Computed values

DFT-r2SCAN run on protactinium manganese silicide PaMnSi₃ (I4mm, #107) finished: density = 7.72 g/cm³, energy above competing phases = 57 meV/atom, cohesive energy = 5.11 eV/atom, states at Fermi level = 0.48 per eV per atom